DFT results

orthorhombic GeSe, yttrium-on-germanium substitution (YGe), Δμi = 0 for all elements, relative to the elemental phases by rev-vdW-DF2 with HSE06 band edges (remark: not converged with the cell's size; not checked against measurements) → formation energy (EF = Eg/2) -3.19 eV, ground-state defect charge for EF − EV = Eg/2 1 e
monoclinic HfO2(-111) hydroxylated to 2.3 bridged and 2.3 terminal OH groups/nm², F atom (bonded to Hf of the surface; accepting an H bond from O) of reacted HF (split into F (on Hf) and H (on O)), adsorbed at an areal density of 0.76/nm² by r2SCAN ΔSCF on r2SCAN+rVV10 geometries (remark: its lab check passed, but had no case like this; other products may be lower) → EB(F 1s) (adsorbate-free surface E_vac = 0, calibrated to one experimental line) 689.46 eV
(111) γ-surface point halfway along 1/6[11-2] in a random fcc Ag0.833Zn0.167 alloy, solute atoms not allowed to segregate by PBEsol on r2SCAN geometries (remark: not checked against measurements) → γ-surface energy 97.8 mJ/m²
substrate-free SnO2 film (tetragonal rutile, P42/mnm) with (100) orientation and 6 layers of cations, 2 adsorbed HCl per face in a 2×1 cell (30 Å²) by r2SCAN+rVV10 (remark: not checked against measurements) → percent change in the distance between cation planes 1 and 2 with respect to the bulk (counting inward from each surface and averaging the two) 0.5 %, percent change in the distance between cation planes 2 and 3 with respect to the bulk (counting inward from each surface and averaging the two) 0.2 %, percent change in the distance between cation planes 3 and 4 with respect to the bulk (counting inward from each surface and averaging the two) 0.2 %
amorphous Ta2O5 with 4.7 OH/nm², reaction O-H* + HfCl4 → O-HfCl3* + HCl at a full inhibitor layer of butanethiol (bound by BuSH + OH* → C4H9S* + H2O; 3.1 per nm²), less one molecule per cell,, cell footprint 1.27 nm² by HSE06-D3(BJ)//r2SCAN+rVV10 (remark: not checked against measurements; one patch of a glass that a learned potential made; the slab has a lower form) → energy of the adsorbed products relative to the separated reactants -1.22 eV
amorphous In-Ga-Zn oxide (In:Ga:Zn = 3:1:2), O atom (bonded to 1 In, 1 Ga and 1 Zn; 3.88 Å from the defect) at interstitial H (charge -1; as a hydroxyl; nearest metals In at 2.4 Å, In at 2.5 Å, Ga at 2.6 Å, Zn at 2.7 Å and Zn at 2.8 Å) by LAK on r2SCAN geometries (remark: such values missed their lab check; a learned potential made the glass; metals trap two of the electrons, and in HSE06 such forms are almost never as stable as charge +1) → C_Q (e²qQ/h) of ¹⁷O 4.28 MHz
bixbyite In2O3 (space group Ia-3), Ru on In's site, charge +2, spin 3/2, on the In site with 6 O at a mean 2.18 Å, about S6 symmetry, nucleus: Ru with 6 O at 1.96 to 1.97 Å, part of the defect and with the most spin by PBEsol on HSE06 geometries → site spin magnetisation (Voronoi-cell integration) 1.883 electrons
Fd-3m Ge with [Tl_Ge] = 1.4×10²¹ cm⁻³ (3.12% of lattice sites), regularly spaced neutral dopants, constrained to the pristine r2SCAN cell, no SO coupling, CBM assigned to the L point by TASK on r2SCAN geometries (remark: not checked against measurements) → E_VBM − EF (pristine host, rigid bands, equal hole concentration) 0.543 eV, rigid-band DOS at EF of the host at the same p-type carrier concentration 4.4e+21 per eV per cm³
the gas-phase oxidative addition RhCl(PF3)2 + H2 → RhH2Cl(PF3)2 by ωB97X-D3(BJ) → atomic charge of Rh in the first reactant from Hirshfeld population analysis 0.13 e, length of the H-H bond of the second reactant that undergoes reaction 0.76 Å, H–H Mayer BO (reacting bond of reactant 2) 1.00
bare W(110), reaction MoCl5 → MoCl4* + Cl* at a full inhibitor layer of dichlorodimethylsilane (bound by SiMe2Cl2 → SiC2H6* + 2 Cl*; 2.0 per nm²), less one molecule per cell,, 1.48 nm² cell by rev-vdW-DF2//r2SCAN+rVV10 (remark: not checked against measurements; from a constrained structure, not a true saddle; the inhibitors move aside, over an unknown barrier) → transition-state level, with the zero of energy at the separated reactants -5.83 eV, Ea from the adsorbed state 0.28 eV, ΔETS = ETS(with inhibitor) − ETS(without inhibitor), best site on each surface 0.31 eV
[Si(C4H5O6)(OH)3] in water, tetrahedral, singlet, ligand bound by 1 alcohol O, protonated at alcohol O and carboxyl O ×2; ligand, in any protonation state: L-tartrate by ωB97M-V/SMD//B3LYP-D4 with no outer waters → HOMO energy -10.634 eV, lowest unoccupied molecular orbital (LUMO) energy (state may be diffuse) 0.598 eV, implicit solvation energy -110.8 kJ mol⁻¹, molecular dipole moment 7.23 D
shorted FeCAP made of (001)-oriented Pca21 Hf0.5Zr0.5O2 and W(110) electrodes, t = 8 cation layers, cation-ordered, W (bcc) strained to lattice-match the film, abrupt monodomain model, P = 0 for cubic fluorite, upper interface with Y on every outermost cation site and 1/2 V_O per site, P up (toward the upper interface) by PBEsol on r2SCAN+rVV10 geometries (remark: not checked against measurements) → Δ(E_CBM − EF) at the top interface relative to the stoichiometric termination -0.77 eV
wurtzite AlN co-doped with Be (16.7% of cation sites) and Zr (16.7% of cation sites), zero external stress, random alloy modelled by one Al32Be8Zr8N48 SQS, no domain walls by DFT (LDA) (remark: not checked against measurements) → elastic constant C11 307 GPa, elastic constant C12 148 GPa, elastic constant C13 135 GPa, elastic constant C33 260 GPa, elastic constant C44 102 GPa
the reaction cyclo[CH(SiI2)CHCHCHCH]* → cyclo[CH(SiI)CHCHCHCH]* + I* on Si-terminated TaSi2(10-12) by harmonic transition-state theory on optB88-vdW//rev-vdW-DF2 (remark: the same calculation in rev-vdW-DF2 missed its lab check on barriers; the surface itself rearranges) → log10 of the forward rate constant in s⁻¹ at 200 °C 10.2, log10 of the forward rate constant in s⁻¹ at 300 °C 10.6, log10 of the forward rate constant in s⁻¹ at 400 °C 10.9, base-10 logarithm of the per-site reverse rate constant in s⁻¹ at 300 °C and unit coverages 7.1
a shorted capacitor of polar (Pca21) Hf0.5Zr0.5O2 (001) between Mo(110) electrodes, 8 cation planes thick, ordered alloy, bcc Mo strained to fit the film, abrupt single-domain model, polarization counted from cubic fluorite, with 1/2 N added for each outermost cation at its top interface, polarized away from the top interface, planes counted from the interface that the polarization points away from by r2SCAN+rVV10 (remark: not checked against measurements) → out-of-plane polar cation–anion displacement in cation layer 2 0.28 Å, out-of-plane polar cation–anion displacement in cation layer 3 0.29 Å, out-of-plane polar cation–anion displacement in cation layer 4 0.29 Å, out-of-plane polar cation–anion displacement in cation layer 5 0.29 Å, out-of-plane polar cation–anion displacement in cation layer 6 0.30 Å, out-of-plane polar cation–anion displacement in cation layer 7 0.29 Å
amorphous Al2O3 with 7.2 OH groups/nm², surface Al atom (bonded to 4 O; 3.1 Å below the adsorbate-free surface's top heavy atom) beside reacted Mo(NMe2)4 (turned into C8H25MoN4 (with H from the slab, on O)), adsorbed at an areal density of 0.90/nm² by r2SCAN+rVV10 (remark: one small patch, and a learned potential made the glass; the surface is metastable, as it has a lower form; other products may be lower) → d_min(Al–O) 1.74 Å, longest Al–O bond length 1.80 Å